Crystal	Case	Method	Remark	Electric quadrupole coupling constant C_Q of the O-17 nucleus [MHz]
low-density a-InGaZnO4 model with ρ = 5.24 g·cm⁻³	O atom (bonded to 2 Ga and 1 Zn; 3.59 Å from the defect) at an O vacancy (charge 0; the missing O was bonded to 1 In, 2 Ga and 1 Zn; nearest metals Zn at 1.7 Å, Ga at 1.8 Å, Ga at 1.9 Å, In at 2.5 Å and Zn at 3.7 Å)	HSE06 on r2SCAN geometries	such values missed their lab check; a learned potential made the glass	3.75